Computed values

| compound | case | functional | result |
|---|---|---|---|
| Rh(CH3NC(CH2)NCH3)(CO)2 adsorbed on Si-terminated MnP-type RhSi(011) (axes b < a < c) | - | rev-vdW-DF2 | shortest interfacial Rh–Si bond, adsorbate Rh to surface Si 2.40 Å; nearest-neighbor distance from adsorbate Rh to surface Rh 2.79 Å; shortest interfacial C–Si bond, adsorbate C to surface Si 1.96 Å; shortest interfacial N–Si bond, adsorbate N to surface Si 1.83 Å; shortest interfacial C–Rh bond, adsorbate C to surface Rh 2.05 Å; length of the C–C bond in the adsorbed state 1.49 Å |
| Rh(acac)(CO)2 adsorbed on Rh(111) precovered with 10.2 Si per nm² | 1.57 nm² cell, acac: acetylacetonate | rev-vdW-DF2 | shortest interfacial Rh–Si bond, adsorbate Rh to surface Si 2.38 Å; shortest interfacial O–Si bond, adsorbate O to surface Si 1.67 Å; maximum C-C bond length within the adsorbate 1.50 Å; longest C-O bond length in the adsorbate 1.34 Å; Rh-O bond length of the adsorbed species 2.26 Å; longest Rh-C bond length in the adsorbate 1.95 Å |